DFT results

Na2Ta4O11 (R-3c) was studied in r2SCAN, where its rms atomic displacement of sodium per Cartesian direction at 298 K equals 0.140 Å, its rms atomic displacement of tantalum per Cartesian direction at 298 K equals 0.065 Å and its rms atomic displacement of oxygen per Cartesian direction at 298 K equals 0.084 Å. Within r2SCAN, AgGaSiS4 (I-4) is found to have an rms atomic displacement of silver per Cartesian direction at 298 K of 0.151 Å, an rms atomic displacement of gallium per Cartesian direction at 298 K of 0.102 Å, an rms atomic displacement of silicon per Cartesian direction at 298 K of 0.098 Å and an rms atomic displacement of sulfur per Cartesian direction at 298 K of 0.112 Å. V3AlC (Cmcm) was studied in r2SCAN, where its rms atomic displacement of vanadium per Cartesian direction at 298 K equals 0.063 Å, its rms atomic displacement of aluminum per Cartesian direction at 298 K equals 0.069 Å and its rms atomic displacement of carbon per Cartesian direction at 298 K equals 0.065 Å. Within r²SCAN+U, AgFe(SeO4)2 (C2/m) is found to have an rms atomic displacement of silver per Cartesian direction at 298 K of 0.162 Å, an rms atomic displacement of iron per Cartesian direction at 298 K of 0.096 Å, an rms atomic displacement of selenium per Cartesian direction at 298 K of 0.093 Å and an rms atomic displacement of oxygen per Cartesian direction at 298 K of 0.131 Å. Cd₈Te₇Se (No. 216) was studied in r²SCAN+rVV10, where its rms atomic displacement of cadmium per Cartesian direction at 298 K equals 0.160 Å, its rms atomic displacement of tellurium per Cartesian direction at 298 K equals 0.140 Å and its rms atomic displacement of selenium per Cartesian direction at 298 K equals 0.135 Å. Within r²SCAN+rVV10, VBSe₃ (No. 148) is found to have an rms atomic displacement of vanadium per Cartesian direction at 298 K of 0.093 Å, an rms atomic displacement of boron per Cartesian direction at 298 K of 0.094 Å and an rms atomic displacement of selenium per Cartesian direction at 298 K of 0.089 Å. pyrochlore lutetium pyrogermanate was studied in r2SCAN, where its rms atomic displacement of lutetium per Cartesian direction at 298 K equals 0.072 Å, its rms atomic displacement of germanium per Cartesian direction at 298 K equals 0.050 Å and its rms atomic displacement of oxygen per Cartesian direction at 298 K equals 0.065 Å. AgMnF4 (P21/c) was studied in r²SCAN+U, where its rms atomic displacement of silver per Cartesian direction at 298 K equals 0.170 Å, its rms atomic displacement of manganese per Cartesian direction at 298 K equals 0.096 Å and its rms atomic displacement of fluorine per Cartesian direction at 298 K equals 0.134 Å. Ca₁₀(PO₄)₆S (No. 147) was studied in r2SCAN, where its rms atomic displacement of calcium per Cartesian direction at 298 K equals 0.092 Å, its rms atomic displacement of phosphorus per Cartesian direction at 298 K equals 0.074 Å, its rms atomic displacement of oxygen per Cartesian direction at 298 K equals 0.108 Å and its rms atomic displacement of sulfur per Cartesian direction at 298 K equals 0.096 Å. Within r2SCAN, Hf₃Pd₄Bi₂Sb₂ (No. 121) is found to have an rms atomic displacement of hafnium per Cartesian direction at 298 K of 0.073 Å, an rms atomic displacement of palladium per Cartesian direction at 298 K of 0.079 Å, an rms atomic displacement of bismuth per Cartesian direction at 298 K of 0.081 Å and an rms atomic displacement of antimony per Cartesian direction at 298 K of 0.077 Å. Ba₂LaAlTe₅ (No. 36) was studied in r²SCAN+rVV10, where its rms atomic displacement of barium per Cartesian direction at 298 K equals 0.125 Å, its rms atomic displacement of lanthanum per Cartesian direction at 298 K equals 0.114 Å, its rms atomic displacement of aluminum per Cartesian direction at 298 K equals 0.125 Å and its rms atomic displacement of tellurium per Cartesian direction at 298 K equals 0.121 Å. cadmium oxide (No. 160) was studied in r2SCAN, where its rms atomic displacement of cadmium per Cartesian direction at 298 K equals 0.130 Å and its rms atomic displacement of oxygen per Cartesian direction at 298 K equals 0.128 Å. Na3AuO2 (P42/mnm) was studied in r2SCAN, where its rms atomic displacement of sodium per Cartesian direction at 298 K equals 0.140 Å, its rms atomic displacement of gold per Cartesian direction at 298 K equals 0.106 Å and its rms atomic displacement of oxygen per Cartesian direction at 298 K equals 0.112 Å. HfIr3 (Pm-3m) was studied in r2SCAN, where its rms atomic displacement of hafnium per Cartesian direction at 298 K equals 0.052 Å and its rms atomic displacement of iridium per Cartesian direction at 298 K equals 0.050 Å. barium trisulfide (No. 18) was studied in r²SCAN+rVV10, where its rms atomic displacement of barium per Cartesian direction at 298 K equals 0.118 Å and its rms atomic displacement of sulfur per Cartesian direction at 298 K equals 0.128 Å. Within r²SCAN+rVV10, Lu2CAt2 (P-3m1) is found to have an rms atomic displacement of lutetium per Cartesian direction at 298 K of 0.088 Å, an rms atomic displacement of carbon per Cartesian direction at 298 K of 0.095 Å and an rms atomic displacement of astatine per Cartesian direction at 298 K of 0.095 Å. Cd2Sn2AsP3 (C2) was studied in r²SCAN+rVV10, where its rms atomic displacement of cadmium per Cartesian direction at 298 K equals 0.126 Å, its rms atomic displacement of tin per Cartesian direction at 298 K equals 0.101 Å, its rms atomic displacement of arsenic per Cartesian direction at 298 K equals 0.105 Å and its rms atomic displacement of phosphorus per Cartesian direction at 298 K equals 0.104 Å. ScRhSi2 (Pnma) was studied in r2SCAN, where its rms atomic displacement of scandium per Cartesian direction at 298 K equals 0.070 Å, its rms atomic displacement of rhodium per Cartesian direction at 298 K equals 0.060 Å and its rms atomic displacement of silicon per Cartesian direction at 298 K equals 0.069 Å. Within r2SCAN, SrAl4O7 (C2/c) is found to have an rms atomic displacement of strontium per Cartesian direction at 298 K of 0.085 Å, an rms atomic displacement of aluminum per Cartesian direction at 298 K of 0.070 Å and an rms atomic displacement of oxygen per Cartesian direction at 298 K of 0.086 Å. Within r2SCAN, Zr₃Fe₂Si₃ (No. 63) is found to have an rms atomic displacement of zirconium per Cartesian direction at 298 K of 0.064 Å, an rms atomic displacement of iron per Cartesian direction at 298 K of 0.068 Å and an rms atomic displacement of silicon per Cartesian direction at 298 K of 0.069 Å. Ti4GeSi7 (P-1) was studied in r2SCAN, where its rms atomic displacement of titanium per Cartesian direction at 298 K equals 0.058 Å, its rms atomic displacement of germanium per Cartesian direction at 298 K equals 0.067 Å and its rms atomic displacement of silicon per Cartesian direction at 298 K equals 0.069 Å. RuBr3 (P63/mcm) was studied in r²SCAN+rVV10, where its rms atomic displacement of ruthenium per Cartesian direction at 298 K equals 0.116 Å and its rms atomic displacement of bromine per Cartesian direction at 298 K equals 0.136 Å. Within r2SCAN, BaAl2Si2O8 (P21/c) is found to have an rms atomic displacement of barium per Cartesian direction at 298 K of 0.093 Å, an rms atomic displacement of aluminum per Cartesian direction at 298 K of 0.075 Å, an rms atomic displacement of silicon per Cartesian direction at 298 K of 0.073 Å and an rms atomic displacement of oxygen per Cartesian direction at 298 K of 0.098 Å. Within r2SCAN, sodium dimolybdate (No. 64) is found to have an rms atomic displacement of sodium per Cartesian direction at 298 K of 0.128 Å, an rms atomic displacement of molybdenum per Cartesian direction at 298 K of 0.090 Å and an rms atomic displacement of oxygen per Cartesian direction at 298 K of 0.119 Å.